First-principles data

Ca2WRe2O12 (space group C2/c) was studied in r²SCAN, where its calculated least direct gap equals 3.64 eV. Within Boltzmann equation in r2SCAN, ThAsH (space group P-6m2) (temperature: 300) is found to have a mean lattice thermal conductivity in r2SCAN at 300 K of 24.7 W/(m K), a lattice thermal conductivity in its worst direction at 300 K by the Boltzmann equation in r2SCAN of 21.69 W/(m K), a ratio of the best direction's lattice thermal conductivity to the worst's at 300 K by the Boltzmann equation in r2SCAN of 1.21, a mean width of the phonons, as a share of their frequency, at 300 K by the Boltzmann equation in r2SCAN of 0.35 % and a share of the lattice thermal conductivity that is tunnelling between modes at 300 K by the Boltzmann equation in r2SCAN of 0.04 %. Mn3SbTe2 (space group Cm) (wavelength: 633, thickness: 10) was studied in r2SCAN, for the best-conducting or the mean polarisation (remark: above a zero of ε1 at 0.95 eV that is too damped to count), where its energy of the lowest plasmon for the best-conducting or the mean polarisation equals 14.00 eV. a (10-12)-oriented BaCa2PN surface (space group P6_3/mmc) was studied in r²SCAN (remark: perhaps lowered by a distortion), where its surface energy equals 0.8 J/m². Within r2SCAN+rVV10, a (0001)-oriented Hf4S7Cl surface (space group P3m1) is found to have a surface energy of 0.2 J/m². KTlMoO4 (space group C2/m) was studied in r2SCAN+rVV10, where its energy of formation equals -2.0 eV per atom. Within HSE06, Cu9Cd3GeSb3S13 (space group R3) is found to have a calculated least direct gap of 2.18 eV, a density of 4.92 g/cm³ and an energy above competing phases of 19 meV/atom. Ta6InSb (space group Pm-3) was studied in PBEsol, where its bulk modulus equals 193 GPa. Within r²SCAN, Ag7TlSe (space group P4/nmm) is found to have a resistivity at 300 K of a square wire 8 nm wide in r2SCAN of 24.1 μΩ cm. Within r2SCAN+rVV10, Ba6CoIn2Ta3O18 (space group R-3m) is found to have a volume of 14 Å³ per atom. Within a thermal average over PBEsol's bands (fitted to HSE06's), TiO2-II (space group Pbcn) (carriers: both) is found to have an electrons' conductivity mass on HSE06's bands of 2.713 mₑ and a holes' conductivity mass on HSE06's bands of 1.069 mₑ. Within r2SCAN+U, NiAu2GeO4 (space group P2/m) is found to have a bulk modulus of 174 GPa.